compound & symmetry & system & method & calculated largest gap near E$_F$ [eV] & calculated gap between the highest occupied and lowest unoccupied levels [eV] \\
\hline
Na$_3$LuCl$_6$ & R3 & neutral Cl vacancy (V$_{Cl}$) (site 1 of 2), 30 atoms/cell & PBEsol & 3.741 & 0.412 \\